Computed values

Crystal	Case	Method	Remark	Result
gaseous Ag(O2CH)⁻	doublet, anion of: (formato)silver	ωB97X-D3(BJ)	-	Hirshfeld charge q(Ag) -0.26 e; Hirshfeld charge on the formato ligand -0.74 e; unpaired spin population on silver from Hirshfeld analysis 0.94; Hirshfeld spin population on the formato ligand 0.06
TiO₂ with a rutile-type crystal structure	(001) film, in-plane lattice parameters shifted 25% of the way to those of RhO₂, space group P42/mnm, axes a ≤ b as in the ideal rutile cell	LDA	the same calculation in r2SCAN+rVV10 missed its lab check; r2SCAN+rVV10 missed a lab check of how strain shifts anatase's soft mode; undoped rutile TiO2 comes out much too soft	frequency of the a-polarised soft phonon 140 1/cm; soft-mode frequency along the b axis 140 1/cm; soft TO mode frequency for E ∥ c 136 1/cm; proportion of the ionic dielectric response along a arising from the soft phonon 0.96; proportion of the ionic dielectric response along b arising from the soft phonon 0.96; relative contribution of the soft mode to the lattice dielectric constant along c 1
gas-phase dissociative ionization e⁻ + TiCpH → TiCp + H⁺ + 2 e⁻	-	r²SCAN-D4//ωB97X-D3(BJ)	not checked against measurements; a ground state's spin is unsure	0 K thermochemical threshold energy 16.68 eV
bare, unpassivated (110) RuAl	surface Ru atom (bonded to 6 Al and 4 Ru, and to Cl and Al of the adsorbate; 0.1 Å above the adsorbate-free surface's top heavy atom; one of 2 alike) beside intact adsorbed AlMeCl2, adsorbate coverage of 1.00 per nm²	r²SCAN ΔSCF on r²SCAN+rVV10 geometries	its lab check passed, but had no case like this; its calibration, in a metal, may not carry over; at best metastable, as a reacted form is lower	Ru 3d5/2 core-electron binding energy (CEBE) from EF on a scale anchored to one measured line 278.81 eV
corundum (Al₂O₃)	Oᵢ-Oᵢ associate, charge -1, spin 1/2, about C1 symmetry, nucleus: O with 1 O at 1.40 Å and 3 Al at 1.81 to 2.24 Å, part of the defect, 2.28 Å from the atom with the most spin	r²SCAN on HSE06 geometries	this charge is never the stable one; in a test radical the isotropic part was over 25% off the all-electron value	¹⁷O Fermi contact term 12.9 MHz; anisotropic part b of the ¹⁷O hyperfine interaction (A∥ = a_iso + 2b) -1.05 MHz
amorphous In-Ga-Zn oxide (In:Ga:Zn = 2:1:1)	O atom (bonded to 3 In and 1 Ga; 3.44 Å from the defect) at an O vacancy (charge 0; the missing O was bonded to 2 In and 2 Zn; nearest metals Zn at 1.6 Å, In at 1.9 Å, In at 2.2 Å, Zn at 2.4 Å and In at 3.5 Å)	r²SCAN	not checked against measurements; a learned potential made the glass; with the core hole its sign may differ	O 1s BE shift (initial state only) vs. mean O BE of the defect-free film 0.58 eV; initial-state oxygen 1s core-electron binding energy minus that of the same atom without the defect 0.16 eV
In-Ga-Zn oxide (amorphous, 1:3:2 metal atomic ratio)	O atom (bonded to 2 In and 1 Ga; 3.03 Å from the defect) at an O vacancy (charge 0; the missing O was bonded to 2 In, 1 Ga and 1 Zn; nearest metals In at 1.4 Å, Ga at 1.6 Å, In at 2.5 Å, Zn at 2.6 Å and Ga at 3.7 Å)	r²SCAN	not checked against measurements; a learned potential made the glass; with the core hole its sign may differ	O 1s BE shift (initial state only) vs. mean O BE of the defect-free film 0.04 eV; initial-state oxygen 1s core-electron binding energy minus that of the same atom without the defect -0.01 eV
polar orthorhombic (Pca21) ZrO2 with Ce on 12.5% of the cation sites	(111) film at 0% biaxial strain, one quasi-random Zr28Ce4O64 cell	GGA-PBEsol	not checked against measurements	one third of the trace of the static dielectric tensor at fixed strain 29.6; static dielectric constant normal to the film at fixed strain 29.4; mean electronic dielectric constant 5.83; ε11^S (static, a = long axis) 24.8; static relative permittivity εr along the b axis at constant strain 31.2; static dielectric constant along the polar c axis at fixed strain 32.8